{"compound": "transition state of the gas-phase oxidative addition NbCp(CO)3 + CH3CH2I → Nb(C2H5)CpI(CO)3", "system": "reaction path with spin multiplicity 1", "method": "ωB97X-D3(BJ)", "C-I distance (breaking bond) [Å]": 2.63, "C-I Mayer bond order (breaking bond)": 0.50, "Nb-C distance (forming bond) [Å]": 3.18, "Nb-C Mayer bond order (forming bond)": 0.32, "Nb-I distance (forming bond) [Å]": 2.86, "Nb-I Mayer bond order (forming bond)": 0.77}